DFT results

- Sc2Fe3Si (scandium iron silicide) (P6_3/mmc): r2SCAN meta-GGA largest spin magnetic moment in an atom-centered sphere 2.37 Bohr magnetons, energy of the lowest competing magnetic order relative to the lowest altermagnetic order -315 meV per magnetic atom
- intermetallic Mg4Ag3Ga (P4/mmm): r2SCAN meta-GGA E_f -0.2 eV per atom
- intermetallic Ca2PdGa5 (Cmcm): r2SCAN meta-GGA energy width ΔE of the hyperbolic window 0.00 eV, average interband dielectric loss factor ε″ over the 800–2500 nm band 47
- Bi2Te2S (R3m): r2SCAN+rVV10 shifted to the HSE06 gap calculated energy difference ΔE (absorption onset minus band gap) 0.10 eV, energy at which direct absorption first reaches 10 per micrometre 1.71 eV, α at 589 nm (direct transitions only) 54 per μm, maximum theoretical PV efficiency for a 0.5-micrometer-thick absorber (direct absorption only) 30.2 %